DFT results

1. N(CH₃)₃* on Pt(111): r2SCAN+rVV10//rev-vdW-DF2 (remark: the same calculation in rev-vdW-DF2 missed its lab check) adsorption energy (negative if bound) -1.71 eV, formation energy (against CH4(g), NH3(g) and H2(g)) 1.25 eV
2. tBuCOOH adsorbed on hydroxylated monoclinic HfO2(-111), with 2.3 terminal OH and 2.3 bridging OH per nm², coverage 0.76 per nm², intact: ωB97M-V//r2SCAN+rVV10 (remark: not checked against measurements; at best metastable, as a reacted form is lower in r2SCAN+rVV10) adsorption energy (negative if bound) -1.72 eV
3. acetic acid adsorbed on TiN(111), with a full layer of O in the places of the next N, and H on one O in three, molecular adsorbate, areal density 1.08 nm⁻²: rev-vdW-DF2 (remark: not checked against measurements; an idealized termination) adsorption energy (negative if bound) -0.89 eV
4. ClF₃ adsorbed at the a-Al₂O₃ surface with an F density of 7.2 per nm², molecular adsorbate, areal density 0.90 nm⁻²: rev-vdW-DF2//r2SCAN+rVV10 (remark: not checked against measurements; partly dissociated, with a bond stretched by over 18%; one small patch, and a learned potential made the glass; the surface is metastable, as it has a lower form; a bond of the surface opens) adsorption energy (negative if bound) -1.35 eV
5. atomic H adsorbed on Si(100)-(2×1), with one NH2 and one H on each dimer, and every NH2 on the same side of the row, coverage of 0.85 × 10¹⁴ cm⁻²: r2SCAN+rVV10 (remark: not checked against measurements; a self-trapped state could be lower; the gap nearly closes, so it's sensitive to the cell and method) adsorption energy (negative if bound) -1.48 eV, adsorption energy (against half a free H2 molecule) 0.86 eV
6. SiCl₂F₂ on the Co/Si-terminated (100) surface of CoSi: rev-vdW-DF2 (remark: this method missed its lab check; an adsorbed state has a lower form, perhaps behind a barrier) adsorption energy (negative if bound) -0.51 eV, formation energy (against HF(g), SiH4(g), HCl(g) and H2(g)) -4.64 eV
7. CH₃CH₂I* on Mo(110): r2SCAN+rVV10//rev-vdW-DF2 (remark: the same calculation in rev-vdW-DF2 missed its lab check) adsorption energy (negative if bound) -1.55 eV, formation energy (against CH4(g), HI(g) and H2(g)) -0.17 eV
8. HBr adsorbed on the (110) facet of Al₃Ta with Al as the terminating layer: r2SCAN+rVV10//rev-vdW-DF2 (remark: the same calculation in rev-vdW-DF2 missed its lab check) adsorption energy (negative if bound) -0.30 eV
9. bis(hexafluoroacetylacetonato)palladium adsorbed on α-cristobalite SiO2(101) with 4.9 single silanols per nm², molecular adsorbate, areal density 0.61 nm⁻²: ωB97M-V//r2SCAN+rVV10 (remark: the same calculation in r2SCAN+rVV10 missed its lab check) adsorption energy (negative if bound) -1.27 eV
10. RhCl₃* on Rh(111): RPBE//rev-vdW-DF2 (remark: the same calculation in rev-vdW-DF2 missed its lab check; some starts fell apart, so it may be short-lived) adsorption energy (negative if bound) -3.10 eV, formation energy (against Rh(s), HCl(g) and H2(g)) -0.87 eV
11. AlHI2 adsorbed on Al-terminated θ-CuAl2(001): rev-vdW-DF2 (remark: this method missed its lab check) adsorption energy (negative if bound) -2.03 eV, formation energy (against Al(s), HI(g) and H2(g)) -3.45 eV
12. O adatom on Cl-terminated Ge(111), each top Ge atom bearing one Cl, coverage of 0.80 × 10¹⁴ cm⁻²: rev-vdW-DF2//r2SCAN+rVV10 (remark: not checked against measurements; a bond of the surface opens) adsorption energy (negative if bound) -4.42 eV, adsorption energy (against half a free O2 molecule) -1.34 eV